Computed values

a-InGaZnO$_4$ (low density, 5.24 g/cc), In atom (bonded to 6 O at 2.09 to 2.38 Å), defect-free, quenched sample 8 / r²SCAN with semicore states (remark: such values missed their lab check, which had only other elements; a learned potential made the glass) / C_Q(¹¹⁵In) 219 MHz